{"formula": "Mg2PdBi", "sg": "P4/mmm, tetragonal", "xc": "DFT (r2SCAN)", "density of states within about 0.4 eV of the Fermi level [states/eV per atom]": 0.345}